DFT results

When an O atom (bonded to 1 In, 2 Ga and 1 Zn at 1.89 to 2.27 Å) in melt-quenched amorphous InGaZnO4 (quench rate 270 K/ps) (defect-free, quenched sample 6) is calculated with LAK on r2SCAN geometries (remark: such values missed their lab check; a learned potential made the glass), the quadrupole coupling C_Q of ¹⁷O is 1.63 MHz.